First-principles data

NiAsO2 (P1)
functional: r2SCAN+U
modulus of rigidity (G): 36.2 GPa
elastic modulus (E): 94.8 GPa
Poisson ratio: 0.31
ρ: 5.13 g/cc
bulk modulus (K): 76.8 GPa
Ranganathan–Ostoja-Starzewski anisotropy index: 0.91